1. clean Ru(0001) surface, B atom (in BCl2; bonded to 2 Cl, and to 3 Ru of the surface) of the adsorbed product of the step BCl3 → BCl2* + Cl*, surface concentration Γ = 0.99 nm⁻²: PBEsol ΔSCF on r²SCAN+rVV10 geometries (remark: its lab check passed, but had no case like this; the product may have lower forms) B 1s BE (vs. E_F, one-point calibration to experiment) 190.39 eV
2. clean Cu(111) surface, B atom (in BBr2; bonded to 2 Br, and to 3 Cu of the surface) of reacted BBr3 (split into BBr2 (on Cu) and Br (on Cu)), surface concentration Γ = 1.14 nm⁻²: r²SCAN ΔSCF on r²SCAN+rVV10 geometries (remark: its lab check passed, but had no case like this; other products may be lower) B 1s BE (vs. E_F, one-point calibration to experiment) 189.98 eV